DFT results

When LaYSc2O6 (space group #156) is calculated with WC, the effective mass of electrons is 1.48 m_e.
We ran PBE on TaNb2Mn3Co6 (space group #186) and found that its mean atomic volume is 12.5 A^3/atom.
When Fe4Ni (space group Fmmm) (+2% biaxial strain in the (001) plane) is calculated with PBEsol, the net spin moment is 1.97 μB/atom. Experiment gives unstrained Fe0.8Ni0.2 (alloy) a saturation moment per atom of 2.22 μB.
When rock-salt magnesium telluride (initial structure: rock salt) is calculated with PBE+D3(BJ), the bulk modulus K is 48 GPa.
When HfZrS4 (space group #11) is calculated with PBE, the crystal density is 5.404 g/cm3, the average nearest-neighbour interatomic distance is 2.568 Å, the unit cell dimension a is 6.981 Å, the lattice constant b is 3.830 Å, the c lattice constant is 9.475 Å and the cell angle beta (conventional cell) is 105.1 °.
When In2Ga2SeTe3 (space group #42) (-1.5% biaxial strain parallel to (100)) is calculated with r2SCAN, the maximum distance from In to its first-shell neighbors is 2.833 Å and the (100) out-of-plane strain is 0.531 %.
We ran PET-OMat-S (machine-learned potential) on TaZr2C2Si (space group #156) (remark: without LO-TO splitting) and found that its ω_max(Γ) is 624 cm⁻¹.
When Ga7As3Sb4 (space group #8) is calculated with PBEsol, the formation enthalpy is -0.18 eV/atom.
When a 2D sheet of GeSSe (in the SnSSe lattice) is calculated with LAK, the ionization energy is 6.58 eV.
When K2TaNbO6 (space group #123) is calculated with r2SCAN (remark: doubtful: it includes the strain energy of another functional's geometry), the formation enthalpy is -2.88 eV/atom.
When Zr2GeSiO8 (space group P-4m2) is calculated with AM05, the computed energy gap is 5.02 eV.
We ran rev-vdW-DF2 on SnPt3Se8 (space group #12) (+2% biaxial strain parallel to (100)) and found that its DOS within ~0.4 eV of E_F is 0.231 states/eV per atom.
We ran PET-OMat-S (machine-learned potential) on In2AlN2As (space group #156) and found that its mean atomic volume is 17.8 A^3/atom.
We ran LDA on VGe2Sb (space group #156) and found that its DOS within ~0.4 eV of E_F is 0.701 states/eV per atom.
When MgV2O6 (magnesium metavanadate) (space group #12) (at 10 gigapascals) is calculated with PBE, the minimum optical phonon frequency ω_min at the Γ point (imaginary modes negative) is 136.5 cm⁻¹, the mean clamped-ion dielectric constant is 4.508 and the orientationally averaged refractive index in the long-wavelength limit is 2.123.
We ran PBEsol on Au2InSn (space group #99) (at 4 gigapascals) and found that its mean atomic volume is 20.7 A^3/atom.
We ran PBEsol+D3(BJ) on In4GaAlAs6 (space group Cm) (remark: doubtful: it includes the strain energy of another functional's geometry) and found that its formation enthalpy is -0.17 eV/atom.
We ran r2SCAN+D3(BJ) on In8Te3Se3S2 (space group Pm) (+1% biaxial strain in the (001) plane) and found that its E_strained − E_unstrained is 1.444 meV/atom and its average in-plane stress (tensile positive) is 0.754 GPa.
We ran PBE+D3(BJ) on MgZnO2 (space group #8) (at 3 gigapascals) and found that its effective mass of electrons is 0.27 m_e.
We ran revPBE on Mn2CoAuP2 (space group Pmn21) and found that its net spin moment is 1.23 μB/atom.
When SbGa3PAs3 (space group Pm) is calculated with PBE+D3(BJ) (remark: doubtful: it includes the strain energy of another functional's geometry), the formation enthalpy is -0.09 eV/atom.
When D022 tantalum trialuminide is calculated with LDA, the DOS within ~0.2 eV of E_F is 0.154 states/eV per atom and the mean carrier speed at the Fermi energy is 3.414 10⁵ m/s.
We ran LDA on Y2Sc5N7 (space group #166) (+1% biaxial strain parallel to (0001)) and found that its unit cell dimension a is 3.249 Å, its c lattice constant is 54.89 Å, its crystal density is 4.969 g/cm3, its average nearest-neighbour interatomic distance is 2.273 Å, its smallest first-neighbour distance of yttrium is 2.356 Å and its maximum distance from Y to its first-shell neighbors is 2.356 Å.
When zinc-blende SnGe is calculated with rev-vdW-DF2 (remark: doubtful), the DOS within ~0.2 eV of E_F is 0.059 states/eV per atom.